Computed values

The (0001) surface of Mg3BiSb [P3m1] (ending in half a plane of Mg over Bi, from the bulk band edges) was studied in DFT-HSE06, where its ionization energy equals 3.80 eV.
Within DFT-r2SCAN, a (010) slab of Rh2O3(II) (O termination above 2 O, from the bulk band edges) is found to have an ionization energy of 6.12 eV.
Within DFT-HSE06, a (010) slab of PbZrO3 [#38] (O termination above PbZrO, from the bulk band edges) is found to have an ionization energy of 4.64 eV.
The (100) surface of Y2BiGaS6 [P21/m] (ending in Bi over half a plane of S and S, from the bulk band edges) was studied in r2SCAN+rVV10, where its ionization energy equals 4.29 eV.
Within DFT-HSE06, a (010) slab of Cu2ZnSiTe2Se2 [#42] (half a layer of Cu2Te2 termination above ZnSiSe2, from the bulk band edges) is found to have an ionization energy of 5.39 eV.
Within DFT-r2SCAN, a (01-12) slab of huntite-type YSc3(BO3)4 (half a layer of O termination above ScBO (out of YScB2O2), half a layer of O and O, from the bulk band edges) is found to have an ionization energy of 6.95 eV.
Within DFT-HSE06, the (001) surface of LaVO4 [P21/c] (ending in O over 2 O, from the bulk band edges) is found to have an ionization energy of 8.53 eV.
Within DFT-r2SCAN, the (101) surface of Tm(SeO3)Cl [Pnma] (ending in O (out of SeO) over Se (out of SeO) and Cl, from the bulk band edges) (remark: 4f levels left out) is found to have an ionization energy of 8.02 eV.
Within DFT-HSE06, a (20-1) slab of InGeS3 [#12] (S termination above InS, from the bulk band edges) is found to have an ionization energy of 5.97 eV.
Within DFT-HSE06, a (010) slab of Sc2Se2S [#12] (ScSe2 termination above Sc2S2, from the bulk band edges) is found to have an ionization energy of 5.75 eV.
Within DFT-r2SCAN, a (001) slab of KTlO [#12] (K termination above O, from the bulk band edges) is found to have an ionization energy of 2.63 eV.
Within DFT-r2SCAN, a (100) slab of Sr6TiO8 [#225] (O termination above Sr4O2, from the bulk band edges) is found to have an ionization energy of 3.93 eV.